gaseous Ir(PH2)F5 was studied in PW6B95-D3(BJ)//ωB97X-D3(BJ) (remark: spin-contaminated; a ground state's spin is unsure; a species has a lower, rearranged form; strong spin-orbit coupling is left out), where its energy of the quartet relative to the doublet equals 2.2 kJ/mol.